First-principles data

Crystal; Symmetry; Case; Method; Remark; ΔE_sub [eV]
Pt-Ni-Cu compound Pt5Ni3Cu8; C2/m, No. 12; point defect Pd_Pt (site 1 of 3), sublattice concentration 1/15; r²SCAN; -; 0.25
Mn-Fe-Co-Ni compound MnFeCo2Ni4; P4mm, No. 99; point defect Zn_Ni (next to 4 Co, 4 Fe and 4 Ni), sublattice concentration 1/16; r2SCAN+rVV10; doubtful: it includes the strain energy of another functional's geometry; 0.06
Sc-Ta-Al compound ScTa2Al4; I4/mmm, No. 139; point defect Zr_Ta, sublattice concentration 1/8; r²SCAN; -; 0.14
Nb6Mo5Al; C2/m; Ti substituting for Nb (next to 2 Al, 6 Mo and 6 Nb), 1 in 12; SOGGA; -; -0.17